DFT results

compound, case, theory, remark, result
amorphous InGaZnO4 quenched at 3 K/ps, "O atom (bonded to 1 In and 4 Zn; 3.52 Å from the defect) at an O vacancy (charge 0; the missing O was bonded to 2 In and 1 Zn; nearest metals Zn at 1.6 Å, In at 1.9 Å, In at 1.9 Å, Ga at 3.3 Å and Zn at 3.6 Å)", r2SCAN, not checked against measurements; a learned potential made the glass; with the core hole its sign may differ, "initial-state chemical shift of the O 1s binding energy from its mean in the defect-free film 0.18 eV; ΔE_B(O 1s, initial state) with respect to the same site in the defect-free cell -0.04 eV"
"a 3-atom Cu cluster on 4H-SiC(0001), with one H on each top Si atom", "lowest form found, unreacted with the surface", r2SCAN+rVV10, this method missed its lab check; rests on an intact structure that is metastable against reacting with the surface, "per-atom dissociation energy of the supported cluster into isolated adatoms 1.15 eV; adatom detachment energy (one atom, final state an isolated adatom) 1.65 eV; E/atom above the bulk metal 2.24 eV; E_bind per atom, free-atom reference (positive = stable) 1.90 eV"